Computed values

monoclinic (P21/c) HfO2 with Gd on 3.12% of the cation sites and Ta on 3.12% of the cation sites, stress-free, one quasi-random Hf30GdTaO64 cell by r2SCAN+rVV10 (remark: not checked against measurements) => Hill-averaged bulk modulus 184 GPa, shear modulus (Voigt–Reuss–Hill average) 103 GPa
polar orthorhombic (Pca21) HfO2 with Dy on 12.5% of the cation sites and compensating vacancies on 3.12% of the O sites, stress-free, one quasi-random Hf28Dy4O62 cell by DFT (LDA) (remark: not checked against measurements) => Hill-averaged bulk modulus 223 GPa, shear modulus (Voigt–Reuss–Hill average) 94 GPa
polar orthorhombic (Pca21) HfO2 with Si on 3.12% of the cation sites and Sn on 3.12% of the cation sites, stress-free, one quasi-random Hf30SiSnO64 cell by DFT (LDA) (remark: not checked against measurements) => Hill-averaged bulk modulus 218 GPa, shear modulus (Voigt–Reuss–Hill average) 110 GPa
Si-doped polar orthorhombic ZrO2 (Pca2₁) with Si on 3.12% of cation sites, stress-free, one quasi-random Zr31SiO64 cell by r2SCAN+rVV10 (remark: not checked against measurements) => Hill-averaged bulk modulus 194 GPa, shear modulus (Voigt–Reuss–Hill average) 98 GPa
polar orthorhombic (Pca21) HfO2 with N on 3.12% of the anion sites and F on 3.12% of the anion sites, stress-free, Hf32O60N2F2 cell by DFT-HSE06 (remark: not checked against measurements) => Hill-averaged bulk modulus 222 GPa, shear modulus (Voigt–Reuss–Hill average) 117 GPa
Ga-doped polar orthorhombic ZrO2 (Pca2₁) with Ga on 6.25% of cation sites and charge-compensating vacancies on 1.56% of O sites, stress-free, one quasi-random Zr30Ga2O63 cell by DFT-r2SCAN (remark: not checked against measurements) => Hill-averaged bulk modulus 191 GPa, shear modulus (Voigt–Reuss–Hill average) 86 GPa
polar orthorhombic (Pca21) HfO2 with Lu on 3.12% of the cation sites and Nb on 3.12% of the cation sites, stress-free, one quasi-random Hf30LuNbO64 cell by DFT-r2SCAN (remark: not checked against measurements) => Hill-averaged bulk modulus 217 GPa, shear modulus (Voigt–Reuss–Hill average) 116 GPa
polar orthorhombic (Pca21) HfO2 with Gd on 6.25% of the cation sites and F on 3.12% of the anion sites, stress-free, one quasi-random Hf30Gd2O62F2 cell by DFT-r2SCAN (remark: not checked against measurements) => Hill-averaged bulk modulus 213 GPa, shear modulus (Voigt–Reuss–Hill average) 110 GPa
polar orthorhombic (Pca21) HfO2 with Si on 6.25% of the cation sites and Ce on 6.25% of the cation sites, stress-free, one quasi-random Hf28Si2Ce2O64 cell by DFT-PBEsol (remark: not checked against measurements) => Hill-averaged bulk modulus 176 GPa, shear modulus (Voigt–Reuss–Hill average) 84 GPa
Gd-doped polar orthorhombic Hf0.5Zr0.5O2 (Pca2₁) with Gd on 6.25% of cation sites and charge-compensating vacancies on 1.56% of O sites, stress-free, one quasi-random Hf15Zr15Gd2O63 cell by DFT-HSE06 (remark: not checked against measurements) => Hill-averaged bulk modulus 205 GPa, shear modulus (Voigt–Reuss–Hill average) 103 GPa
Ti-doped polar orthorhombic ZrO2 (Pca2₁) with Ti on 18.8% of cation sites, stress-free, one quasi-random Zr26Ti6O64 cell by DFT-HSE06 (remark: not checked against measurements; uncertain, as one strain is very soft) => Hill-averaged bulk modulus 118 GPa, shear modulus (Voigt–Reuss–Hill average) 69 GPa
m-phase HfO2 (P21/c) with a tin content of 3.12% of all cations, stress-free, one quasi-random Hf31SnO64 cell by r2SCAN+rVV10 (remark: not checked against measurements) => Hill-averaged bulk modulus 190 GPa, shear modulus (Voigt–Reuss–Hill average) 102 GPa
polar orthorhombic (Pca21) HfO2 with Si on 6.25% of the cation sites, with the dopants filling adjacent cation planes in turn, normal to the polar phase's c axis, stress-free, Hf30Si2O64 cell by DFT (LDA) (remark: not checked against measurements; uncertain, as one strain is very soft) => Hill-averaged bulk modulus 219 GPa, shear modulus (Voigt–Reuss–Hill average) 100 GPa
monoclinic ZrO2, space group P21/c, with Ca on 3.12% and Mo on 3.12% of cation sites, stress-free, one quasi-random Zr30CaMoO64 cell by r2SCAN+rVV10 (remark: not checked against measurements) => Hill-averaged bulk modulus 158 GPa, shear modulus (Voigt–Reuss–Hill average) 90 GPa
Fe-doped polar orthorhombic Hf0.5Zr0.5O2 (Pca2₁) with Fe on 12.5% of cation sites and charge-compensating vacancies on 3.12% of O sites, stress-free, one quasi-random Hf14Zr14Fe4O62 cell by r2SCAN+rVV10 (remark: not checked against measurements) => Hill-averaged bulk modulus 184 GPa, shear modulus (Voigt–Reuss–Hill average) 87 GPa
Hf0.5Zr0.5O2 with the monoclinic P21/c structure, Tb acceptors on 12.5% of the cation sublattice, O-site vacancies (3.12%) providing charge compensation, stress-free, one quasi-random Hf14Zr14Tb4O62 cell by r2SCAN+rVV10 (remark: not checked against measurements) => Hill-averaged bulk modulus 184 GPa, shear modulus (Voigt–Reuss–Hill average) 88 GPa
tetragonal (P42/nmc) HfO2 co-doped with 6.25 at.% Lu and 6.25 at.% Ta (cation basis), stress-free, one quasi-random Hf28Lu2Ta2O64 cell by r2SCAN+rVV10 (remark: not checked against measurements; the tetragonal cell is distorted, and is tetragonal only on average) => Hill-averaged bulk modulus 199 GPa, shear modulus (Voigt–Reuss–Hill average) 58 GPa
Sr-doped polar orthorhombic ZrO2 (Pca2₁) with Sr on 3.12% of cation sites and charge-compensating vacancies on 1.56% of O sites, stress-free, one quasi-random Zr31SrO63 cell by DFT-r2SCAN (remark: not checked against measurements) => Hill-averaged bulk modulus 196 GPa, shear modulus (Voigt–Reuss–Hill average) 99 GPa
polar orthorhombic (Pca21) ZrO2 with Ba on 3.12% of the cation sites and compensating vacancies on 1.56% of the O sites, stress-free, one quasi-random Zr31BaO63 cell by r2SCAN+rVV10 (remark: not checked against measurements) => Hill-averaged bulk modulus 195 GPa, shear modulus (Voigt–Reuss–Hill average) 101 GPa
monoclinic (P21/c) ZrO2 with N on 3.12% of the anion sites and F on 3.12% of the anion sites, stress-free, Zr32O60N2F2 cell by r2SCAN+rVV10 (remark: not checked against measurements) => Hill-averaged bulk modulus 187 GPa, shear modulus (Voigt–Reuss–Hill average) 92 GPa
monoclinic (P21/c) HfO2 with Al on 12.5% of the cation sites and compensating vacancies on 3.12% of the O sites, with the dopants filling adjacent cation planes in turn, normal to the polar phase's a axis, stress-free, Hf28Al4O62 cell by r2SCAN+rVV10 (remark: not checked against measurements) => Hill-averaged bulk modulus 169 GPa, shear modulus (Voigt–Reuss–Hill average) 80 GPa
Cr-doped tetragonal (P42/nmc) Hf0.5Zr0.5O2 with Cr on 18.8% of cation sites and compensating vacancies on 4.69% of O sites, stress-free, one quasi-random Hf13Zr13Cr6O61 cell by r2SCAN+rVV10 (remark: not checked against measurements; the tetragonal cell is distorted, and is tetragonal only on average) => Hill-averaged bulk modulus 187 GPa, shear modulus (Voigt–Reuss–Hill average) 68 GPa
Ca-doped polar orthorhombic ZrO2 (Pca2₁) with Ca on 3.12% of cation sites and charge-compensating vacancies on 1.56% of O sites, stress-free, one quasi-random Zr31CaO63 cell by r2SCAN+rVV10 (remark: not checked against measurements) => Hill-averaged bulk modulus 207 GPa, shear modulus (Voigt–Reuss–Hill average) 102 GPa
polar orthorhombic (Pca21) ZrO2 with Sc on 3.12% of the cation sites and Nb on 3.12% of the cation sites, stress-free, one quasi-random Zr30ScNbO64 cell by DFT-r2SCAN (remark: not checked against measurements) => Hill-averaged bulk modulus 201 GPa, shear modulus (Voigt–Reuss–Hill average) 105 GPa
polar orthorhombic (Pca21) ZrO2 with Gd on 12.5% of the cation sites and Ta on 12.5% of the cation sites, stress-free, one quasi-random Zr24Gd4Ta4O64 cell by DFT-r2SCAN (remark: not checked against measurements; uncertain, as one strain is very soft) => Hill-averaged bulk modulus 164 GPa, shear modulus (Voigt–Reuss–Hill average) 92 GPa
Sb-doped polar orthorhombic Hf0.5Zr0.5O2 (Pca2₁) with Sb on 12.5% of cation sites and charge-compensating vacancies on 3.12% of O sites, stress-free, one quasi-random Hf14Zr14Sb4O62 cell by DFT-PBEsol (remark: not checked against measurements; uncertain, as one strain is very soft) => Hill-averaged bulk modulus 166 GPa, shear modulus (Voigt–Reuss–Hill average) 80 GPa
monoclinic ZrO2, space group P21/c, with Al on 12.5% and W on 6.25% of cation sites, stress-free, one quasi-random Zr26Al4W2O64 cell by r2SCAN+rVV10 (remark: not checked against measurements) => Hill-averaged bulk modulus 195 GPa, shear modulus (Voigt–Reuss–Hill average) 76 GPa
Al-doped polar orthorhombic HfO2 (Pca2₁) with Al on 12.5% of cation sites and charge-compensating vacancies on 3.12% of O sites, stress-free, one quasi-random Hf28Al4O62 cell by DFT-PBEsol (remark: not checked against measurements; a more distorted form of the stress-free polar phase is lower; uncertain, as one strain is very soft) => Hill-averaged bulk modulus 161 GPa, shear modulus (Voigt–Reuss–Hill average) 81 GPa
Sr-doped polar orthorhombic Hf0.75Zr0.25O2 (Pca2₁) with Sr on 3.12% of cation sites and charge-compensating vacancies on 1.56% of O sites, stress-free, one quasi-random Hf23Zr8SrO63 cell by DFT-HSE06 (remark: not checked against measurements) => Hill-averaged bulk modulus 207 GPa, shear modulus (Voigt–Reuss–Hill average) 108 GPa
monoclinic (P21/c) HfO2 with Ta on 6.25% of the cation sites and N on 3.12% of the anion sites, stress-free, one quasi-random Hf30Ta2O62N2 cell by r2SCAN+rVV10 (remark: not checked against measurements) => Hill-averaged bulk modulus 204 GPa, shear modulus (Voigt–Reuss–Hill average) 105 GPa
ferroelectric Pca21-phase Hf0.75Zr0.25O2 with uncompensated V_O (6.25% of O sites), stress-free, one quasi-random Hf24Zr8O60 cell by DFT-HSE06 (remark: not checked against measurements) => Hill-averaged bulk modulus 206 GPa, shear modulus (Voigt–Reuss–Hill average) 110 GPa
tetragonal (P42/nmc) ZrO2 with Y on 12.5% of the cation sites and compensating vacancies on 3.12% of the O sites, with the dopants clustered on neighbouring sites, stress-free, Zr28Y4O62 cell by r2SCAN+rVV10 (remark: not checked against measurements) => Hill-averaged bulk modulus 191 GPa, shear modulus (Voigt–Reuss–Hill average) 52 GPa